Calculations on an S atom (bonded to 2 C, and to Ti of the surface) of intact adsorbed thiophene on clean C54 TiSi2(001) surface (adsorbed at a surface density of 0.64 × 10¹⁴ per cm²) with r²SCAN ΔSCF on r²SCAN+rVV10 geometries (remark: its lab check passed, but had no case like this; the thin slab distorts; the surface is metastable, as it has a lower form) yield an E_B(S 2p3/2) (E_F = 0, calibrated to one experimental line) of 163.31 eV.
With RPBE ΔSCF on r²SCAN+rVV10 geometries, we obtain for an S atom (in C4H9S; bonded to C, and to 3 Co of the surface) of reacted BuSH (split into C4H9S (on Co) and H (on Co)) on clean Co(0001) (adsorbed at a surface density of 1.19 × 10¹⁴ per cm²) (remark: its lab check passed, but had no case like this; other products may be lower) an E_B(S 2p3/2) (E_F = 0, calibrated to one experimental line) of 162.13 eV.